Calculated properties

When Li replacing Mg in MgCdZn2Te4 in I-42m (growth conditions giving the lowest defect formation energy) is calculated with r2SCAN+rVV10 with HSE06 band edges, the energy of defect formation with the Fermi level at the gap centre is 0.01 eV.
When Pm replacing Zn in ZnBe2S3 in Fdd2 (growth conditions giving the lowest defect formation energy) is calculated with r2SCAN with HSE06 band edges (remark: further charges may be stable), the energy of defect formation with the Fermi level at the gap centre is 2.45 eV.
We ran r2SCAN+rVV10 with HSE06 band edges on a Se monovacancy in CaYCuTeSe2 in Cmcm (growth conditions giving the lowest defect formation energy) (remark: further charges may be stable) and found that its energy of defect formation with the Fermi level at the gap centre is 2.85 eV.
When Mg on Tb's site in KTbS2 in R-3m (in the growth that favours it most) is calculated with r2SCAN+rVV10 with HSE06 band edges, the energy of defect formation with the Fermi level at the gap centre is 0.24 eV.
We ran r2SCAN with HSE06 band edges on Mg replacing Na in Na2Ta4O11 in R-3c (growth conditions giving the lowest defect formation energy) (remark: further charges may be stable) and found that its energy of defect formation with the Fermi level at the gap centre is -0.51 eV.
When Nd on Na's site in Na2PtH6 in Fm-3m (in equilibrium with the phases into which the crystal would decompose) is calculated with r2SCAN with HSE06 band edges, the energy of defect formation with the Fermi level at the gap centre is -0.77 eV.
When Ti on Sn's site in Ti2SnO6 in P-31m (in the growth that favours it most) is calculated with r2SCAN with HSE06 band edges (remark: further charges may be stable), the energy of defect formation with the Fermi level at the gap centre is 0.55 eV.
When B replacing Si in BeAl2SiN4 in I-42m (growth conditions giving the lowest defect formation energy) is calculated with r2SCAN with HSE06 band edges, the energy of defect formation with the Fermi level at the gap centre is 2.63 eV.